1. the reaction chd* → cyclo[CH2CHCHCHCHCH]* + H* on Ir(111) precovered with 3.1 acac per nm², 1.61 nm² cell, acac: acetylacetonate, chd: 1,3-cyclohexadiene: rev-vdW-DF2 (remark: the layer has a lower arrangement that the search missed; the layer rearranges into a higher form than its reference, and a lower one may exist; the search may have missed a lower arrangement of the layer) stretched C-H bond length in the TS geometry (bond breaking) 1.46 angstrom, ν‡ (magnitude of the imaginary frequency, fixed slab) 737 cm⁻¹, Q_ads^TS (Bader, net) -0.06 e, zero-point energy correction to the forward activation energy -0.08 eV
2. reaction Rh(acac)(cod)* → Rh(cyclo[CCH2CH2CHCHCH2CH2CH])(acac)* + H* on Rh(211) precovered with 7.9 O per nm², 1.78 nm² cell, acac: acetylacetonate, cod: 1,5-cyclooctadiene: rev-vdW-DF2 (remark: the surface itself rearranges) stretched C-H bond length in the TS geometry (bond breaking) 1.64 angstrom, ν‡ (magnitude of the imaginary frequency, fixed slab) 800 cm⁻¹, Q_ads^TS (Bader, net) 0.64 e, zero-point energy correction to the forward activation energy -0.18 eV